{"formula": "HfRhNiSn", "sg": "F-43m", "case": "(110) surface, 6.7 Å film", "xc": "PBEsol", "D(E) averaged from about 0.2 eV below to about 0.2 eV above E_F [states/eV per atom]": 0.657}
{"formula": "Zr2Rh2Ag", "sg": "P4/mbm", "case": "substitutional Hf impurity at the Zr site (Hf(Zr)), on 1 of 12 sublattice sites", "xc": "HSE06", "D(E) averaged from about 0.4 eV below to about 0.4 eV above E_F [states/eV per atom]": 0.499}
{"formula": "MgCdZn2O4", "sg": "I-4m2", "xc": "r2SCAN+D3(BJ)", "CBM effective mass [mₑ]": 0.23}
{"formula": "Ga2BP2Sb", "sg": "F222", "xc": "LDA", "D(E) averaged from about 0.4 eV below to about 0.4 eV above E_F [states/eV per atom]": 0.166}
{"formula": "Rb2NaRhCl6", "sg": "P-3m1", "case": "(10-10) surface, 12.0 Å film", "xc": "PBEsol", "electron affinity (EA) [eV]": 3.4}
{"formula": "Cd3Zn2TeSe4", "sg": "Cm", "xc": "WC", "mean atomic volume [A^3/atom]": 27}
{"formula": "InSb-IV", "sg": "Cmcm", "case": "substitutional Li impurity at the In site (Li(In)) (site 1 of 2), on 1 of 12 sublattice sites", "xc": "PBEsol", "substitution energy [eV]": -0.4}
{"formula": "Zr3Nb2Ge3", "sg": "P63/mcm", "case": "neutral Zr-on-Nb antisite (Zr(Nb)), supercell size: 32 atoms", "xc": "rMS-RPBEl", "D(E) averaged from about 0.4 eV below to about 0.4 eV above E_F [states/eV per atom]": 0.560}
{"formula": "BaSn2O3", "sg": "Pca21", "xc": "PBEsol+D3(BJ)", "remark": "doubtful: it includes the strain energy of another functional's geometry", "E_form [eV atom⁻¹]": -2.0}
{"formula": "GaAlAsSb (100) surface", "sg": "Pmm2", "case": "slab thickness = 18.8 Å", "xc": "HSE06", "electron affinity (EA) [eV]": 3.9}
{"formula": "W6Si3C2N", "sg": "P2", "xc": "LDA", "calculated band gap E_g [eV]": 0.0}
{"formula": "LiSbS", "sg": "P21/m", "case": "substitutional O impurity at the S site (O(S)), on 1 of 8 sublattice sites", "xc": "HISS", "calculated energy gap between occupied and unoccupied states [eV]": 0.000}
{"formula": "Ga7Te10", "sg": "R32", "case": "substitutional Al impurity at the Te site (Al(Te)) (site 1 of 5), on 1 of 20 sublattice sites", "xc": "HSE06", "calculated widest band gap in the vicinity of the Fermi level [eV]": 0.958, "calculated energy gap between occupied and unoccupied states [eV]": 0.000}
{"formula": "ScHfRhZn", "sg": "F-43m", "case": "Fe substituting for Rh, 1 in 8", "xc": "r2SCAN", "lattice parameter along the a axis [Å]": 6.528, "doped-site bond distance d_avg, averaged over the 8 nearest neighbours [Å]": 2.777, "relative change in volume per atom [%]": -0.805}
{"formula": "Ti3IrO (110) surface", "sg": "Cmcm", "case": "slab thickness = 5.7 Å", "xc": "SevenNet-0 (machine-learned potential)", "remark": "doubtful: the cells may differ in a second way, such as a distortion that only some of them made, so their differences needn't come from the stated change", "E_surf [J/m2]": 1.7}
{"formula": "Sc4Sb3Se", "sg": "Pmm2", "case": "S substituting for Se, 1 in 4", "xc": "HSE06", "substitution energy [eV]": 0.0}
{"formula": "AlB3P2As2 (11-20) surface", "sg": "P3m1", "case": "slab thickness = 8.4 Å", "xc": "vdW-DF", "remark": "doubtful: it includes the strain energy of another functional's geometry", "E_surf [J/m2]": 0.4}
{"formula": "V4SO7", "sg": "Imm2", "case": "intermediate defect pair", "xc": "r2SCAN", "D(E) averaged from about 0.4 eV below to about 0.4 eV above E_F [states/eV per atom]": 0.230, "DOS spin polarization near E_F [%]": 98.88, "net μ_spin per cell [μB]": 8, "largest atomic spin magnetic moment [μB]": 1.176, "defect–defect interaction energy (negative if attractive) [eV]": -0.664}
{"formula": "α-VIr", "sg": "Cmmm", "case": "(100) surface, 5.8 Å film", "xc": "PET-OMat-S (machine-learned potential)", "E_surf [J/m2]": 2.8}
{"formula": "Y3RhPd2In2Sn", "sg": "Cm", "case": "neutral Sn-on-In antisite, 27-atom cell, from the pure elements", "xc": "r2SCAN+SOC", "remark": "doubtful: it includes the strain energy of another functional's geometry", "defect formation energy [eV]": -0.4}
{"formula": "La2SiO5", "sg": "P21/c", "case": "Ba substituting for La (7-fold site), 1 in 8", "xc": "r2SCAN", "net μ_spin per cell [μB]": 1, "largest atomic spin magnetic moment [μB]": 0.466}
{"formula": "SrAu2SnSe2S2", "sg": "C2", "xc": "PBEsol", "E_form [eV atom⁻¹]": -0.7}
{"formula": "Sc3Se", "sg": "Pnma", "case": "substitutional In impurity at the Sc site (In(Sc)) (14-fold site), on 1 of 24 sublattice sites", "xc": "PBEsol", "D(E) averaged from about 0.4 eV below to about 0.4 eV above E_F [states/eV per atom]": 1.012}
{"formula": "CdSiP2", "sg": "I-42d", "case": "Ge substituting for Si, 1 in 8", "xc": "r2SCAN+D3(BJ)", "substitution energy [eV]": 0.5}